Calculated properties

a gallium dangling bond back-bonded to three nitrogen atoms near the interface of SiO2 on polar Al0.25Ga0.75N faces (0.6 Å into the Al0.25Ga0.75N from interface 1, the metal face, (0001), of Al0.25Ga0.75N against SiO2, total charge 0, reaction: Ga• + HF → Ga-F + H) was studied in HSE06 (remark: one path at one site in one model; the released atom ends up bonded, not free; an end point may not be fully relaxed; the start is hardly a minimum; not checked against measurements), where its energy of the initial state relative to the neutral dangling bond alone and HF in the gas equals -0.43 eV. A Ti atom occupying a Rh lattice site in AlRh in Pm-3m, cubic was studied in RPBE (remark: not checked against measurements; it's magnetic in only some functionals), where its formation energy relative to that of Ti's most stable site (extreme Rh-rich limit, where a native defect costs no energy) equals 3.39 eV, its formation energy relative to that of Ti's most stable site (extreme Al-rich limit, where a native defect costs no energy) equals 0.36 eV and its formation energy relative to that of Ti's most stable site (chemical potentials midway between their two extremes) equals 1.88 eV. An O atom (bonded to Ru, and to Ti of the surface; one of 2 alike) of intact adsorbed RuO4 on fully oxygen-covered TiN(111), with the O adatoms extending the N sublattice and a third of them carrying H (coverage 1.08 per nm²) was studied in PBEsol ΔSCF on r2SCAN+rVV10 geometries (remark: its lab check passed, but had no case like this; an idealized termination; partly dissociated, with a bond stretched by over 18%; a bond of the surface opens), where its core-level O 1s binding energy (from the Fermi level, calibrated to one measured line) equals 530.11 eV. a stack of two antiparallel ZrSe2 monolayers slipping from the AbC AcB to the AbC BaC stacking sequence (at -4% biaxial strain, sites lettered from the bottom, anions in capitals) was studied in optB86b-vdW (remark: not checked against measurements; rough, as the gap is nearly or fully closed; sensitive to the choice of valence shells), where its energy of a shear domain wall (Frenkel-Kontorova model) equals 0.607 eV/nm, its energy of a tensile domain wall (Frenkel-Kontorova model) equals 1.021 eV/nm and its width of a tensile domain wall (Frenkel-Kontorova model) equals 7.26 nm. Within r2SCAN on r2SCAN+rVV10 geometries, a C atom (bonded to H, C and N, and to O of the surface) of intact adsorbed pyrrole on Ir(111), with a quarter layer of O in fcc hollows (2×2) (coverage 0.98 per nm²) (remark: a bond of the surface opens) is found to have a Bader charge of C (ground state) of 0.91 e, a Bader charge of C (with the core hole, counting its charge) of -0.17 e and an adsorbate's gain of Bader electrons with the core hole (which overstates the charge transfer) of 1.19. Within optB88-vdW//r2SCAN+rVV10, the reaction HfCl4 → HfCl3* + Cl* at a full inhibitor layer of iodoethane (bound by EtI → C2H4* + I* + ½ H2; 2.7 per nm²) on bare W(110) (1.48 nm² cell) (remark: not checked against measurements; the inhibitors move aside, over an unknown barrier) is found to have a reaction energy (from the separated reactants to the adsorbed products) of -0.35 eV. A Ga atom (bonded to 5 O; 2.45 Å from the defect) at interstitial H (charge -1; as a hydroxyl; nearest metals Zn at 2.4 Å, Ga at 2.4 Å, Ga at 2.5 Å, In at 2.7 Å and Zn at 2.7 Å) in amorphous InGaZnO4 (cooled at 270 K/ps) was studied in HSE06 on r2SCAN geometries (remark: such values missed their lab check; a learned potential made the glass; the structure isn't a minimum in HSE06; it may ionize in a larger cell; metals trap two of the electrons, and in HSE06 such forms are almost never as stable as charge +1), where its quadrupole coupling C_Q of ⁷¹Ga equals 3.0 MHz. Al vacancy in Al3Ti in I4/mmm (D022 structure) was studied in PBEsol (remark: the same calculation in r2SCAN missed its lab check on diffusion in compounds), where its effective formation energy (stoichiometric crystal at 300 °C) equals 2.37 eV.